Rb2AgNbS4 (Fddd, #70), (013) surface; r2SCAN; surface energy γ: 0.20 J/m2